Computed values

NiAs-type PtSn, (112̄0)-oriented surface, 8.2 Å thin film by DFT (r2SCAN) → work function 4.67 eV